diamond-cubic Ge (0 0 1) (H-terminated 18.7 Å slab) was studied in PBE, where its slab thickness between the outermost non-H nuclei equals 17.11 Å and its shortest distance between non-H atoms equals 2.469 Å.

Within PBEsol, hexagonal diamond Si (10-10) in P63/mmc (H-terminated 6.6 Å slab) is found to have a slab thickness between the outermost non-H nuclei of 4.367 Å and a shortest distance between non-H atoms of 2.343 Å.

zinc-blende SiGe (1 1 0) (H-terminated 9.8 Å slab) was studied in PBEsol, where its slab thickness between the outermost non-H nuclei equals 7.802 Å and its shortest distance between non-H atoms equals 2.390 Å.